formula & case & theory & calculated largest spacing between adjacent energy levels near the Fermi level [eV] & calculated energy gap between occupied and unoccupied states [eV] & cell spin magnetic moment [μB] & highest spin moment of any atom [μB] \\
\hline
cubic SrF2 & neutral H interstitial, 24-atom simulation cell & HSE06@PBE & 5.177 & 5.177 & 1 & 0.258 \\